Calculated properties

* AlN (aluminium nitride) (#216), Sb_N at the ISF on the (111) plane, charge 0: PBEsol on rescaled r2SCAN geometries (VASP) (remark: not checked against measurements) segregation energy at the site closest to the fault plane (negative = bound) 0.321 eV, E_seg at the most stable site near the fault, negative for binding -0.137 eV
* amorphous In-Zn oxide (In:Zn = 2:1), O atom (neighbours Zn at 1.97 Å (which has 4 O), In at 2.11 Å (4 O), In at 2.17 Å (6 O); 2.33 Å from the defect) at an O vacancy (charge +2; the missing O was bonded to 3 In and 1 Zn; nearest metals In at 2.1 Å, In at 2.2 Å, Zn at 2.3 Å, In at 2.7 Å and Zn at 3.2 Å), 1 eV broadening, energy scale calibrated to ZnO's measured peak: r2SCAN with half a core hole (remark: such values missed their lab check; a learned potential made the glass; includes a lasting rearrangement of the glass) O K-edge XANES onset energy at σ = 0.25 Mb 530.75 eV, spectral centroid E_c of the oxygen K-edge absorption in the range 528 to 548 eV 537.98 eV, O K-edge XAS peak position (1st of 4 peaks) 533.0 eV, O K-edge absorption peak energy (2nd of 4 peaks) 537.5 eV, hν at O K-edge XAS peak 3 of 4 540.2 eV, O K-edge NEXAFS peak position (4th of 4) 544.0 eV